1. GaAlN₂ (P3m1): PBEsol (remark: without LO-TO splitting) highest Γ-point phonon frequency 700 1/cm
2. Ga₂AlAs₃ (Imm2), +0.8% uniaxial strain along [010]: GFN1-xTB (tight binding) (remark: without LO-TO splitting) highest Γ-point phonon frequency 322 1/cm